Calculated properties

Nb3Sb3O13 (Cm) by HSE => calculated band-gap energy 3.9 eV
NaMn(SCN)3·3H2O (P-3) by HSE => calculated band-gap energy 4.4 eV
titanium azide trichloride (P-1) by HSE => calculated band-gap energy 3.5 eV
Ac3N5O2Ta2 (I4/mmm) by HSE => calculated band-gap energy 1.3 eV
Ga4Hf2Nb3 (P2_1/c) by r²SCAN => calculated band-gap energy 0.0 eV
CrCs2F12Mn3 (R-3m) by r²SCAN+U => calculated band-gap energy 0.0 eV
CaRb2Se2 (Ibam) by HSE => calculated band-gap energy 3.1 eV
Zr2VAg (P4/mmm) by r²SCAN => calculated band-gap energy 0.0 eV
neptunium tetrachloride (I4_1/amd) by HSE => calculated band-gap energy 2.6 eV
B2Cs2O6U (R-3m) by HSE => calculated band-gap energy 3.0 eV
Pr2Rb3Se6Sm (C2/m) by HSE (remark: 4f levels left out) => calculated band-gap energy 2.6 eV
Sr2GdPaO6 (Fm-3m) by HSE => calculated band-gap energy 4.4 eV
Ta5Nb5Rh2 (C2/m) by r²SCAN => calculated band-gap energy 0.0 eV
LiNa2Se6Y3 (C2/m) by HSE => calculated band-gap energy 2.6 eV
Sc6Ge2SbTe3 (C2/m) by r²SCAN => calculated band-gap energy 0.0 eV
Cu4Ge2NiS7 (C2) by HSE => calculated band-gap energy 1.2 eV